Calculations on monoclinic zirconium(IV) silicate (P2) with SevenNet-l3i5+D3(BJ) (machine-learned potential) yield a formation enthalpy of -2.93 eV atom⁻¹. Measurements on ZrSiO4 (tetragonal, I41/amd) find a formation enthalpy of -486.4 kcal/mol, or -3.515 eV/atom (298 K).